{"formula": "monoclinic CdCu2SiSe2S2", "sg": "C2", "xc": "r2SCAN meta-GGA", "hydrostatic piezoelectric charge coefficient [pC/N]": 0.3, "minimum principal piezoelectric strain coefficient for a field along the polar axis [pC/N]": -2.9, "highest piezoelectric charge constant in shear [pC/N]": 6.7, "max. thickness-shear k² [%]": 1.6, "sensor FOM (clamped thin film) [GV/m]": 2.8}
{"formula": "tetragonal BiY4Te7", "sg": "P-4m2", "case": "(001) surface", "xc": "r²SCAN+rVV10", "work function φ [eV]": 5.75}